DFT results

DFT-r2SCAN gives monoclinic Sc₆P₂Te₃Se (C2/m) a wavelength of the dip in R(λ) of 500 nm and a reflectance at the local minimum of the reflection spectrum of 27 %.
DFT-r2SCAN gives orthorhombic Ru₄V₃Ti (Pmmm) a crystal density of 9.18 g/cm³.
r²SCAN+rVV10 predicts that cubic ThCs₂Br₆ (Fm3̄m) has a ΔE_hull of 0.0 meV atom⁻¹, a cohesion energy of 3.95 eV/atom, a crystal density of 4.73 g/cm³ and a ΔH_f (incl. SOC) of -2.082 eV/atom.
DFT-r2SCAN predicts that CrMnIr4Ga2 (P4/mmm) has a heat of formation of -0.44 eV/atom.